Computed values

- anatase (TiO2), Cr-on-Ti substitution (CrTi): r2SCAN with HSE06 band edges (remark: less sure for a partly filled d or f shell; the host's gap is unsure; this method missed its lab check) ε(2+/+) − Ev 1.15 eV, Ec − ε(2+/+) 2.48 eV, ε(+/0) − Ev 1.57 eV, Ec − ε(+/0) 2.06 eV, ε(0/-) − Ev 2.10 eV, Ec − ε(0/-) 1.53 eV
- F-terminated m-HfO2(-111) (18.3 F nm⁻²), surface Hf atom (bonded to 3 O and 5 F; 2.1 Å below the adsorbate-free surface's top heavy atom) beside intact adsorbed HfCl4, at a coverage of 0.76/nm²: HSE06 ΔSCF on r2SCAN+rVV10 geometries (remark: its lab check passed, but had no case like this; the surface is metastable, as it has a lower form; partly dissociated, with a bond stretched by over 18%; a bond of the surface opens; less sure for a transition metal in a compound) hafnium 4f7/2 core-electron binding energy shift (ΔCEBE) from the same level in the substrate 1.18 eV